At the HSE06 level, C on O's site next to Si on Hf's site in monoclinic HfO2 [P21/c] (charge -1, spin 1/2, on the O site with 4 Hf at a mean 2.20 Å, about C1 symmetry, nucleus: Hf with 6 O at 2.02 to 2.31 Å and 1 C at 2.33 Å, 2.33 Å from the atom with the most spin) (remark: this charge is never the stable one; the isotropic part lacks core polarization) shows a ¹⁷⁷Hf principal hyperfine coupling constant (smallest in magnitude) of 3.44 MHz, a hafnium-177 hyperfine interaction tensor eigenvalue with the middle absolute value of 4.80 MHz and a largest-magnitude principal value of the ¹⁷⁷Hf hyperfine tensor of 12.1 MHz.